{"formula": "Cs8Rb3O4", "sg": "P-3m1", "case": "(01-12) surface", "xc": "r²SCAN+rVV10", "specific surface energy [J/m²]": 0.1}
{"formula": "tetragonal UW4C4(121)", "sg": "No. 87", "xc": "DFT (r2SCAN)", "specific surface energy [J/m²]": 2.3}